First-principles data

| Compound | System | Functional | Remark | C_Q (e²qQ/h) of ¹⁷O [MHz] |
|---|---|---|---|---|
| indium gallium oxide (amorphous, 2 In per 1 Ga) | O atom (bonded to 1 In and 2 Ga at 1.86 to 2.15 Å) (the higher in coupling of 2 such), defect-free, melt-quenched sample 4 | r²SCAN with semicore states | such values missed their lab check; a learned potential made the glass | 6.29 |
| gallium zinc oxide (amorphous, 5 Ga per 1 Zn) | O atom (bonded to 3 Ga at 1.85 to 1.89 Å) (the 3rd highest in coupling of 4 such), defect-free, melt-quenched sample 8 | r²SCAN with semicore states | such values missed their lab check; a learned potential made the glass | 5.75 |
| amorphous In-Zn oxide (In:Zn = 1:2) | O atom (bonded to 2 In and 2 Zn; 2.44 Å from the defect) at an O vacancy (charge +2; the missing O was bonded to 1 In and 3 Zn; nearest metals Zn at 2.3 Å, In at 2.4 Å, Zn at 2.8 Å, Zn at 2.9 Å and Zn at 3.0 Å) | LAK on r²SCAN geometries | such values missed their lab check; a learned potential made the glass | -4.28 |
| amorphous In-Ga-Zn-O (In:Ga:Zn = 5:1:3) | O atom (bonded to 2 In, 1 Ga and 1 Zn at 1.97 to 2.33 Å), defect-free, melt-quenched sample 5 | r²SCAN with semicore states | such values missed their lab check; a learned potential made the glass | 2.28 |